First-principles data

Q: What does PBE give for a (211)-oriented surface of B2 PdBe (No. 221)?
A: The electron work function is 4.62 eV.

Q: What does VASP (PBEsol with hybrid band edges) give for Si_(1−x)Ge_x (x = 10%) doped with 10^19.55 cm⁻³ B and grown at 900 °C?
A: The log10 of the hole concentration in cm⁻³ is 19.55, the thermal ionisation energy of the acceptor is 0.0254 eV and the supersaturation (μ − μ_sat) is 0.0910 eV.

Q: What does r2SCAN give for a (0001)-oriented surface of Pt3Au2 intermetallic (No. 164)?
A: The electron work function is 5.35 eV.

Q: What does PBEsol give for Th3Cu4Sn4 intermetallic (No. 71)?
A: The net magnetic moment μ is 0.00 μ_B/atom.

Task: estimate the r2SCAN result for SrSi4O9 (No. 188).
Answer: net magnetic moment μ 0.00 μ_B/atom

Q: What does r2SCAN give for TbNiAl4 intermetallic (No. 63)?
A: The ΔEf is -0.59 eV atom⁻¹.

Task: estimate the r2SCAN result for the barium erbium copper selenide BaErCuSe3 (No. 63).
Answer: ΔEf -1.84 eV atom⁻¹

Q: What does PBEsol give for TbNi3CuZn intermetallic (No. 160) (remark: 4f moments left out)?
A: The net magnetic moment μ is 0.00 μ_B/atom.

Task: estimate the DFT code (PBEsol) result for HfO2: monoclinic HfO2 with 1 C, 1 F and 3 H added, and 1 O removed, structure 1c6602.
Answer: E_rel (start = 0) -3.70 eV

Task: estimate the PBE result for a (10-11)-oriented surface of hexagonal RhB.
Answer: specific surface energy 1.86 J/m^2

Task: estimate the PBE result for a (0001)-oriented surface of SrPt2 intermetallic (No. 191) (alt. termination).
Answer: specific surface energy 1.34 J/m^2

Q: What does our DFT code (r2SCAN) give for WS2, doped with 10^20.6 cm⁻³ Nb, grown at 900 °C with anion share 0.8 (remark: an upper limit)?
A: The decimal logarithm of the compensation charge density in cm⁻³ is 12.

Task: estimate the PBEsol interface line-up with HSE06 oxide band edges result for the TiN/2.6 nm HfO2/0.4 nm SiO2 gate stack (cap plane: 1 Y, O plane: 2 N).
Answer: effective work function of the gate electrode (Φm,eff) 4.37 eV

Task: estimate the DFT code (r2SCAN, Freysoldt) result for fourfold N beside Nb in HfO2, 5 nm on 3 nm of SiO2.
Answer: binding energy Eb 0.751 eV, memory window width 2.61 V, log10 of the retention time in seconds 2.88 and log₁₀ of the erasing time in s -5.15

Task: estimate the r2SCAN result for the indium tungsten oxide In6WO12 (No. 148).
Answer: r2SCAN high-frequency relative permittivity 4.83

Q: What does VASP (PBE, half hole) give for the F–Si–Si–H surface dimer?
A: The Si 2p core-level shift of the left atom is 1.08 eV and the Si 2p XPS shift of the right-hand atom is 0.19 eV.